DFT results

crystal & symmetry & system & theory & remark & defect formation energy [eV] \\
\hline
Ba3Ga4Si2 & C2/m & neutral Ga vacancy (next to 1 Ga and 2 Si), 27-atom cell, from the pure elements & r2SCAN & - & 1.87 \\
ZnSbI & Cmcm & neutral I-on-Zn antisite, 30-atom cell, from the pure elements & PET-OMat-S+D3(BJ) (machine-learned potential) & - & 1.29 \\
Ga$_{3}$CuPd$_{4}$La$_{2}$ & P$\bar{4}$m2 & neutral antisite Ga on the Pd sublattice (Ga$_{\mathrm{Pd}}$) (site 2 of 3), 30-atom cell, μ$_{i}$ = μ$_{i}$(pure element) & r2SCAN & - & 0.50 \\
InAg$_{6}$Sb & Pmm2 & neutral antisite Ag on the In sublattice (Ag$_{\mathrm{In}}$), 32-atom cell, μ$_{i}$ = μ$_{i}$(pure element) & PBEsol & - & 0.32 \\
IrV$_{2}$Ti & P4$_{2}$/mmc & neutral missing Ti atom (Va$_{\mathrm{Ti}}$), 32-atom cell, μ$_{i}$ = μ$_{i}$(pure element) & r2SCAN+SOC & - & 2.34 \\
SnSi$_{7}$ & P2$_{1}$/m & neutral missing Si atom (v$_{\mathrm{Si}}$) (site 6 of 7), 32-atom cell, Si-rich growth conditions & PBEsol & - & 2.31 \\
Ni$_{2}$Pd$_{2}$TiZr$_{2}$As$_{4}$ & P1 & neutral antisite As on the Ni sublattice (As$_{\mathrm{Ni}}$) (site 1 of 2), 33-atom cell, μ$_{i}$ = μ$_{i}$(pure element) & r2SCAN+rVV10 & - & 3.11 \\
SnRhZrLi & F$\bar{4}$3m & neutral missing Sn atom (v$_{\mathrm{Sn}}$), 32-atom cell, μ$_{i}$ = μ$_{i}$(pure element) & SOGGA11 & doubtful: it includes the strain energy of another functional's geometry & 4.76 \\